Simulation summary

Calculations on the gas-phase reaction Sb(OiPr)3 → Sb(OiPr)2 + OiPr with r2SCAN-D4//PBE0-D3(BJ) (remark: not checked against measurements) yield an enthalpy of bond dissociation at 298 K of 306.7 kJ mol⁻¹. Calculations on H_i in the W(110)-electrode/amorphous HfO2/W(110)-electrode stack with 6.2 nm⁻² of excess O (3.8 Å inside the electrode from interface 1, 8.8×10¹³ per cm²) with HSE06 (remark: one site in one model; only its sign was checked against measurements) yield a ΔSBH for electrons (positive = increase in effective work function) of 0.00 eV.